Calculated properties

With r2SCAN+D3(BJ), we obtain for ZrPt₂S₆ [C2/m] (remark: without LO-TO splitting) a highest optical phonon frequency at Γ of 355 1/cm. Calculations on Rb₂HgTe [Fm3̄m] with r²SCAN yield a volume of 40.1 Å³/atom. With RPA@r2SCAN, we obtain for PtPd [I4₁/amd] a ΔE relative to the CuPt-type structure of 44.12 meV per atom. Calculations on ZrMnPt [P4/nmm] with GGA-PBEsol (remark: not the ground state) yield a total magnetic moment per atom of 1.26 μ_B/atom.